DFT-PBEsol predicts that Sc2AgGeN4 [P-6m2] (+1.5% shear deformation between [0001] and [11-20]) has a mean distance to the nearest neighbour of 2.032 Å, a shortest distance from Ag to its first shell of neighbours of 2.073 Å and a longest distance from Ag to its first shell of neighbours of 2.074 Å. DFT (LDA) predicts that LiMg2Zn [Fm-3m] has a computed band gap of 0.00 eV. DFT-PBEsol gives a sheet of BiInSe3 (+0.75% biaxial strain in its plane) an energy relative to the unstrained cell of 0.697 meV/atom and a mean in-plane stress, positive in tension of 0.669 N/m. SevenNet-l3i5+D3(BJ) (machine-learned potential) gives GaBiO4 [P3121] (-3% (0001) biaxial strain) an energy relative to the unstrained cell of 2.582 meV/atom and a mean in-plane stress, positive in tension of -0.894 GPa. MACE-MPA-0 (machine-learned potential) predicts that V3PdCd8 [P4/mmm] (remark: not the ground state; without LO-TO splitting) has a highest zone-center phonon of 171 cm⁻¹. MACE-MPA-0 (machine-learned potential) gives Ga2AlAs3 [Cm] a lowest optical phonon at the zone centre (negative if imaginary) of 56.37 cm⁻¹. DFT-PBEsol predicts that a sheet of HfVSe4 (remark: doubtful: the average over energy may be far from the value at the Fermi level itself, and can even change the other way) has a density of states within about 0.2 eV of the Fermi level of 0.453 states/eV per atom. PET-OMat-S (machine-learned potential) gives CdNiO2 [R-3m] a bulk modulus of 157 GPa.